Computed values

Within DFT (LDA), PbCl2-type calcium fluoride is found to have a hole mass (harmonic mean over directions) of 2.041 m_e, a shear modulus (Hill average) of 42.90 GPa, a Young's modulus (Hill average) of 113.1 GPa, a Poisson's ratio (Hill average) of 0.318, a longitudinal speed of sound in a polycrystal of 6.550 km/s and a transverse speed of sound in a polycrystal of 3.384 km/s. Experimentally, CaF2 (cubic, Fm-3m) has a shear modulus of 42 GPa (293 K, polycrystal average from single-crystal data), a Young's modulus of 108 GPa (polycrystal, 293 K) and a Poisson's ratio of 0.29 (polycrystal, 293 K). Experimentally, CaF2 (fluorite, Fm-3m) has a longitudinal speed of sound of 6.68 km/s (isotropic polycrystal average) and a transverse speed of sound of 3.664 km/s (298 K, Hill average of single-crystal constants, pulse ultrasonic).

C₆Br₆ (P2₁/c) was studied in N12, where its hole mass (harmonic mean over directions) equals 2.512 m_e.

C₆H₈Cl₂N₂Pd (P2/c) was studied in r2SCAN+rVV10, where its hole mass (harmonic mean over directions) equals 1.122 m_e.

C₆H₁₄N₄O₆ (P2₁/c) was studied in SG4 (remark: doubtful), where its hole mass (harmonic mean over directions) equals 6.149 m_e.

Within DFT-r2SCAN, AuBi₃O₆ (P2/m) (remark: doubtful) is found to have a hole mass (harmonic mean over directions) of 1.624 m_e.

Sn₂SiSSe₅ (P3m1) was studied in revTPSS (remark: doubtful: the gap is so narrow that the bands may be inverted), where its hole mass (harmonic mean over directions) equals 0.536 m_e.

Ge₂H₆O₂S (Cmcm) ([010] axis strained uniaxially by -1.5%) was studied in rVV10 (remark: doubtful), where its hole mass (harmonic mean over directions) equals 1.182 m_e.

Within vdW-DF2, Li₃RhH₆ (C2/m) is found to have a hole mass (harmonic mean over directions) of 0.592 m_e.

RbIBr₆ (P1̄) was studied in DFT-r2SCAN (remark: doubtful), where its hole mass (harmonic mean over directions) equals 1.397 m_e.

MgAgAlSe₃ (Cc) was studied in DFT-r2SCAN (remark: doubtful), where its hole mass (harmonic mean over directions) equals 0.875 m_e.

InCu7O4 (C2/m) was studied in DFT-r2SCAN, where its hole mass (harmonic mean over directions) equals 1.487 m_e.

Within DFT (LDA), Ba₂AsTaO₆ (Fm3̄m) is found to have a hole mass (harmonic mean over directions) of 0.330 m_e, a shear modulus (Hill average) of 82.41 GPa, a Young's modulus (Hill average) of 211.9 GPa, a Poisson's ratio (Hill average) of 0.286 and a longitudinal speed of sound in a polycrystal of 6.024 km/s.

CuFeBr₂I₂ (C2) was studied in DFT-PBEsol, where its hole mass (harmonic mean over directions) equals 0.938 m_e and its largest spin moment on one atom equals 3.475 μB.

Al₂Se₅ (C2/m) (pressurized to 3 GPa) was studied in DFT (LDA), where its hole mass (harmonic mean over directions) equals 0.733 m_e.

rhombohedral USrO₄ was studied in mBEEF, where its hole mass (harmonic mean over directions) equals 1.559 m_e.

Ga₄TeSe₃ (Cm) was studied in vdW-DF-C09 (remark: doubtful: the differences between the cells may be largely numerical noise or rounding), where its hole mass (harmonic mean over directions) equals 0.259 m_e.

Within DFT-r2SCAN, Tl2PbBr4 (C2/m) is found to have a hole mass (harmonic mean over directions) of 0.473 m_e.

Ag₂CdZrSSe₃ (Amm2) was studied in DFT-r2SCAN, where its hole mass (harmonic mean over directions) equals 0.499 m_e.

Within DFT-r2SCAN, NaLa2TlSe4 (P2/m) is found to have a hole mass (harmonic mean over directions) of 0.368 m_e.

RbTaF₆ (rubidium hexafluorotantalate) (R3̄m) was studied in DFT-PBEsol (remark: doubtful), where its hole mass (harmonic mean over directions) equals 4.950 m_e.

Within DFT-r2SCAN, Cd₆HgS₇ (R3m) is found to have a hole mass (harmonic mean over directions) of 0.367 m_e.

Si₂C₃ (C2/m) (+2% strain along the [100] axis, no transverse cell relaxation) was studied in DFT-r2SCAN, where its hole mass (harmonic mean over directions) equals 0.417 m_e, its energy relative to the unstrained cell equals 4.860 meV/atom and its uniaxial stress, positive in tension equals 7.604 GPa.

Within DFT-PBEsol, Si (C2/m) (+3.6% biaxial strain in the (010) plane) is found to have a hole mass (harmonic mean over directions) of 0.264 m_e, an energy relative to the unstrained cell of 30.57 meV/atom and a mean in-plane stress, positive in tension of 6.255 GPa. In experiments on unstrained Si (phase not stated), the hole mass is 0.16 m_e (smallest effective mass).

Ga4BAs2Sb3 (Imm2) was studied in DFT-r2SCAN, where its hole mass (harmonic mean over directions) equals 0.092 m_e.